rev-vdW-DF2 gives H₂_ads → 2 H_ads on Rh(111) (NH precoverage = 7.9 nm⁻²) (1.01 nm² cell) (remark: this method missed its lab check on clean surfaces' barriers; the layer rearranges into a higher form than its reference, and a lower one may exist; it binds differently on the clean surface) a ΔEa,app (covered − clean), with gas-phase reference states of 0.68 eV.